B13N2 in R-3m, at 4 GPa by r2SCAN meta-GGA => computed band gap 0.00 eV
Ga4SeS3 in P3m1, +0.5% biaxial strain in the (0001) plane by PBE+D3(BJ) => reciprocal of the direction-averaged inverse hole effective mass 0.350 m_0, strain energy 0.278 meV atom⁻¹, direction-averaged in-plane stress σ_ip (positive for tension) 0.616 GPa
LiCu3O2 in R-3m by DFT (PBEsol) => incompressibility 96 GPa
GeHf5N8 in I-4 by revPBE => m_e* 0.94 m_0
Ge3Sn in P-4m2 by DFT (PBE) => mean density of states in a window of roughly ±0.2 eV centred on E_F 0.064 states/eV per atom
In2GaAlS6 in P-6m2 by PBEsol+D3(BJ)-ATM => C13 51.68 GPa, C33 162.9 GPa, C44 41.82 GPa, Poisson's ratio ν_H in the Hill approximation 0.346, polycrystalline P-wave velocity 5.489 km/s, transverse sound velocity v_t of the polycrystalline aggregate 2.663 km/s
Cd3ZnSe2Te2 in Cm, -3% uniaxial strain along [001] by r2SCAN meta-GGA => longest Cd–X distance (X = first-shell neighbor) 2.825 Å, avg. transverse strain ε_T 1.053 %
Fe7W in Im-3m, +2.25% shear strain between [110] and [001] by DFT (PBEsol) => total magnetic moment per atom 1.73 μ_B/atom
VWSSe3 in P3m1 by rev-vdW-DF2 => computed band gap 0.00 eV
Mg2HfSiO6 in R3 by SevenNet-0 (machine-learned potential) => ΔH_f -2.92 eV atom⁻¹
HfGeO4 in I-4m2 by DFT (PBE) => C33 244.2 GPa, C44 46.31 GPa, Poisson's ratio ν_H in the Hill approximation 0.346, polycrystalline P-wave velocity 6.024 km/s, transverse sound velocity v_t of the polycrystalline aggregate 2.921 km/s, θ_D^el 419.8 K
Ge2O3 in Cmcm by DFT (PBE) (remark: doubtful: it includes the strain energy of another functional's geometry) => ΔH_f -1.29 eV atom⁻¹
KNiPS4 in P42/mnm, +3% biaxial strain in the (001) plane, other dimensions held by r2SCAN meta-GGA => m_e* 1.31 m_0
ZrSi2 in Fddd, on the lattice of TaSi2 by CHGNet 0.3.0 (machine-learned potential) (remark: without LO-TO splitting) => ω_max(Γ) 400 cm⁻¹
fluorite-type PtGa2 in Fm-3m by DFT (PBE) => mean density of states in a window of roughly ±0.2 eV centred on E_F 0.417 states/eV per atom, avg. Fermi velocity v_F 9.912 10⁵ m/s
hcp Zn in P63/mmc, +1% uniaxial strain along [0001] by DFT (PBEsol) (remark: doubtful) => strain energy 0.667 meV atom⁻¹